At the r2SCAN+rVV10 level, Ca4Ge2S3 (P63/mmc) shows a net magnetization of 0.00 Bohr magnetons per atom.
According to DFT (r2SCAN), the gadolinium copper oxide Gd4Cu2O (I4/mmm) (remark: the magnetic order is undecided) has a net magnetization of 0.00 Bohr magnetons per atom.
At the DFT (r2SCAN) level, thallous tungstate (Tl2WO4) (P-1) shows a net magnetization of 0.00 Bohr magnetons per atom.
According to DFT (r2SCAN), MgZn7Ge4O16 (P2) has a net magnetization of 0.00 Bohr magnetons per atom.
According to r2SCAN+rVV10, KGa3Cl8 (P2/c) has a net magnetization of 0.00 Bohr magnetons per atom.
At the HSEsol level, Tl2Mg7Hg7Cd16S32 (P-42m) shows a net magnetization of 0.00 Bohr magnetons per atom.
At the DFT (r2SCAN) level, InBO2 (R-3c) shows a net magnetization of 0.00 Bohr magnetons per atom.
According to r2SCAN+rVV10, sodium orthothiostannate (Na4SnS4) (P-421c) has a net magnetization of 0.00 Bohr magnetons per atom.
At the DFT (PBEsol) level, the cadmium zinc beryllium telluride Cd2ZnBeTe4 (Pc) shows a net magnetization of 0.00 Bohr magnetons per atom.
According to r2SCANh, Bi12AuIn19O48 (P1) has a net magnetization of 0.00 Bohr magnetons per atom.
According to r2SCANh, RbTl3Sr8BiNb11O40 (Pm) has a net magnetization of 0.00 Bohr magnetons per atom.
According to DFT (r2SCAN), Rb3Ca2SbO6 (C2/m) has a net magnetization of 0.00 Bohr magnetons per atom.
According to DFT (r2SCAN), YGeTe3 (C2/m) has a net magnetization of 0.00 Bohr magnetons per atom.
According to r2SCAN+U+rVV10, cobaltosic oxide (Co3O4) (C2/m) has a net magnetization of 0.00 Bohr magnetons per atom.
At the DFT (r2SCAN) level, the copper oxide Cu5O (I4/mmm) shows a net magnetization of 0.00 Bohr magnetons per atom.
According to DFT (r2SCAN), Ge11As9 (Pnnm) has a net magnetization of 0.00 Bohr magnetons per atom.
According to DFT (r2SCAN), the lithium osmium silicide Li2OsSi (I4/mmm) has a net magnetization of 0.00 Bohr magnetons per atom.
At the DFT (r2SCAN) level, the nickel germanide Ni3Ge2 (P-6m2) shows a net magnetization of 0.00 Bohr magnetons per atom.
At the DFT (r2SCAN) level, LaCu3Al2 intermetallic (Cmmm) shows a net magnetization of 0.00 Bohr magnetons per atom.
At the r2SCAN+rVV10 level, the palladium indium telluride PdInTe4 (C2/c) shows a net magnetization of 0.00 Bohr magnetons per atom.
According to r2SCAN+rVV10, the zinc indium tin nitride Zn2In3Sn2N7 (P3) has a net magnetization of 0.00 Bohr magnetons per atom.
At the DFT (r2SCAN) level, ErPt intermetallic (Pm-3m) (remark: 4f moments left out) shows a net magnetization of 0.00 Bohr magnetons per atom.
According to r2SCANh, the lanthanum tantalum rhenium oxide La12Ta3ReO28 (Pm) (remark: the magnetic order is undecided) has a net magnetization of 0.05 Bohr magnetons per atom.
At the HSE06+D3 level, CsLiZn2Al2Te6 (C2221) shows a net magnetization of 0.00 Bohr magnetons per atom.